- Al3Ga3PAs5 [Pm], neutral arsenic vacancy (site 5 of 5), supercell size: 24 atoms, reference: pure elements: HSE06 (remark: doubtful: it includes the strain energy of another functional's geometry) defect formation energy 3.78 eV
- PbAgCs2Cl6 [I4/m]: PBEsol density of states within about 0.4 eV of the Fermi level 0.166 states/eV per atom
- Ca6GeO8 [Fm-3m], neutral native oxygen interstitial, supercell size: 30 atoms, reference: pure elements: LDA (remark: doubtful: it includes the strain energy of another functional's geometry) defect formation energy 0.03 eV
- PdNbSi (010) [Pnma], 7.5 Å thick film: rMS-RPBEl (remark: doubtful: it includes the strain energy of another functional's geometry) surface energy 2.40 J/m²
- TiMo2Se2Te4 [P3m1], neutral Mo vacancy (site 2 of 2), 36-atom cell: rVV10 (remark: doubtful) net spin moment of the cell 0.317 μB, largest spin moment on one atom 0.091 μB
- InRh2Hf2 (101) [P4/mbm], 10.3 Å thick film: r2SCAN work function 3.68 eV
- Si3C4 [Imm2], boron substituting for carbon (site 6 of 8), doped with 6.25% boron: GFN1-xTB (tight binding) density of states within about 0.4 eV of the Fermi level 0.040 states/eV per atom
- Ru2PuSi2 (100) [I4/mmm], 4.1 Å thick film: r2SCAN+SOC density of states within about 0.2 eV of the Fermi level 1.089 states/eV per atom, largest spin moment on one atom 4.943 μB, largest orbital moment on one atom, in size 1.519 μB
- SrNa2O2 [P-3m1], barium substituting for strontium, site fraction 1/6: r2SCAN substitution energy 0.50 eV
- ordered Cd2Zr0.5Ti0.5O4 [P2221]: MACE-MPA-0 (machine-learned potential) energy of formation -2.10 eV per atom
- MnKF4 (010) [P21/c], 7.7 Å thick film: HSE06 ionization potential 7.66 eV
- MnTlAsI6 [P312]: PBEsol calculated widest gap near the Fermi level 1.085 eV, calculated gap between filled and empty levels 1.085 eV
- Pd5ScTe [P4/mmm], iodine substituting for tellurium, site fraction 1/4: HSE06 substitution energy 1.55 eV
- Sn5Ge7 [P3], bismuth substituting for tin (next to 1 Ge and 3 Sn), site fraction 1/15: LDA (remark: doubtful: it includes the strain energy of another functional's geometry) substitution energy 0.62 eV
- AlB2-type TiB2 [P6/mmm], platinum substituting for titanium, site fraction 1/8: PBEsol substitution energy 5.42 eV
- Zn5AuCa6 [C2/m], indium substituting for zinc (next to 8 Ca), site fraction 1/15: PET-MAD-S 1.6 (machine-learned potential) substitution energy -0.59 eV
- Pd2Sc5As [Fmmm], neutral native scandium interstitial, 32-atom simulation cell: r2SCAN density of states within about 0.4 eV of the Fermi level 0.858 states/eV per atom
- RuPtNi3Al5 [P4mm], (110) surface, 4.2 Å film: HSE12 work function 4.85 eV
- cubic CaSiO3 perovskite [Pm-3m], beryllium substituting for silicon, site fraction 1/7: PBEsol (remark: doubtful: the moment doesn't fit the electron count, so bands are partly filled on this k-mesh) net spin moment of the cell 0.668 μB, largest spin moment on one atom 0.043 μB
- NiTeO [P4/nmm], aluminum substituting for nickel, site fraction 1/8: r2SCAN (remark: doubtful: it relaxed to a cell whose proportions differ from the given one's by over 8%) density of states within about 0.4 eV of the Fermi level 0.237 states/eV per atom, spin polarisation near the Fermi level 4.69 %, net spin moment of the cell 13.02 μB, largest spin moment on one atom 1.583 μB
- Ba2HgAsP [Cmc21]: HSE06 energy of mixing from Ba2HgAs2 and Ba2HgP2 in the Cmc21 structure -5.782 meV/atom
- MnSc2Mg2S6 (110) [C2/m], 15.7 Å thick film: HSE06 surface energy 0.75 J/m²
- LaSbO4 [I41/a]: PBEsol energy of formation -2.41 eV per atom
- CrAsS4 [C2/m]: r2SCAN+rVV10 (remark: doubtful) hole mass (harmonic mean over directions) 1.511 m_e